Calculated properties

We ran r2SCAN+rVV10//rev-vdW-DF2 on the reaction Rh(C2H4)2(Cp)* + O* → Rh(C2H4)2* + cyclo[CH(O)CHCHCHCH]* on Rh(211) (remark: this method puts whole depositions too far uphill; a pose with a barely broken bond is lower; the slab's lower magnetic state isn't used) and found that its reaction energy (each species adsorbed separately) is -0.77 eV.

We ran optB88-vdW//rev-vdW-DF2 on the reaction CH3NCH2* → CH2NCH2* + H* on Si-terminated tetragonal MoSi2(112) (remark: not checked against measurements) and found that its reaction energy (each species adsorbed separately) is -0.42 eV.

We ran optB88-vdW//r2SCAN+rVV10 on the reaction HfCpCl3 → C5H4Cl3Hf* + H* (by C-H scission, with the H going to the surface's N; HfCpCl3 = trichloro(cyclopentadienyl)hafnium) on TiN(100) (clean surface) (surface cell area 1.16 nm²) (remark: not checked against measurements) and found that its reaction energy (from the separated reactants to the adsorbed products) is -1.40 eV.

When the reaction CH2C* → CHC* + H* on Mo(321) is calculated with rev-vdW-DF2 (remark: not checked against measurements), the reaction energy (each species adsorbed separately) is -0.71 eV.

We ran optB88-vdW//rev-vdW-DF2 on the decomposition of *CH2C(C)CHC to *CH2CCHC and *C on O-modified Ru(0001) (O adatom coverage 9.8 nm⁻²) (supercell area of 1.02 nm²) (remark: not checked against measurements; the layer rearranges into a higher form than its reference, and a lower one may exist) and found that its reaction energy (each species adsorbed separately) is 1.10 eV.

When the reaction O-H* + Ru(EtCp)2 → O-Ru(EtCp)* + EtCpH (Ru(EtCp)2 = bis(ethylcyclopentadienyl)ruthenium) at a full inhibitor layer of (dimethylamino)trimethylsilane (bound by SiMe3(NMe2) + H* → SiC3H9* + C2H7N; 2.0 per nm²) on β-Si3N4(0001) with 6.0 OH and 6.0 NH per nm² (1.50 nm² cell) is calculated with r2SCAN+rVV10 (remark: not checked against measurements; the slab has a lower form), the reaction energy (from the separated reactants to the adsorbed products) is 2.46 eV and the reaction energy (from the separated reactants to the separated products) is 2.62 eV.

When the reaction O-H* + Hf(NMe2)4 → O-Hf(NMe2)3* + HNMe2 (Hf(NMe2)4 = tetrakis(dimethylamido)hafnium) at a full inhibitor layer of pyrrole (bound by pyrrole + OH* → C4H4N* + H2O; 3.3 per nm²), less one molecule per cell, on amorphous HfO2 with 6.7 OH per nm² (1.19 nm² cell) is calculated with ωB97M-V//r2SCAN+rVV10 (remark: not checked against measurements; one patch of a glass that a learned potential made), the reaction energy (from the separated reactants to the adsorbed products) is -2.79 eV and the reaction energy (from the separated reactants to the separated products) is -1.15 eV.

We ran r2SCAN+rVV10//rev-vdW-DF2 on the reaction Al(CH3CH(CH2)CH3)(hfac)* → Al(CH3CH(CH2)CH3)* + hfac* on Al-terminated θ-CuAl2(001) (hfac: hexafluoroacetylacetonate) (remark: this method puts whole depositions too far uphill; the surface itself rearranges) and found that its reaction energy (each species adsorbed separately) is 0.56 eV.

We ran optB88-vdW//r2SCAN+rVV10 on the reaction MoCl5 → MoCl4* + Cl* at a full inhibitor layer of CF3COOH (bound by CF3COOH → C2OF3* + O* + ½ H2; 3.4 per nm²) on W(110) (clean surface) (surface cell area 1.48 nm²) (remark: not checked against measurements) and found that its reaction energy (from the separated reactants to the adsorbed products) is -0.70 eV.

When the reaction CH2CC* → CHCC* + H* on Ir(211) is calculated with optB88-vdW//rev-vdW-DF2 (remark: not checked against measurements), the reaction energy (each species adsorbed separately) is 0.41 eV.

We ran rev-vdW-DF2//r2SCAN+rVV10 on the etch step HCl(g) → Cl (held as an anion, near the surface but with no covalent bond to it) + H (on 1 O) (HCl splitting its H-Cl bond, starting over Ga and O) on a-InGaZnO4, surface OH number density = 6.9 per nm² (1.16 nm² supercell) (remark: not checked against measurements; one patch of a glass that a learned potential made; the surface is metastable, as it has a lower form) and found that its reaction energy (from the separated reactants to the product) is -0.95 eV.

We ran r2SCAN+rVV10 on the reaction OH* + MeSO3H → O3SMe* + H2O (MeSO3H = methanesulfonic acid) on non-crystalline SiO2 with 4.1 surface OH groups per square nanometer (surface cell area 1.45 nm²) (remark: not checked against measurements; one patch of a glass that a learned potential made; the slab has a lower form) and found that its reaction energy (from the separated reactants to the adsorbed products) is -0.84 eV, its reaction energy (from the separated reactants to the separated products) is -0.40 eV and its desorption energy of the gaseous product is 0.44 eV.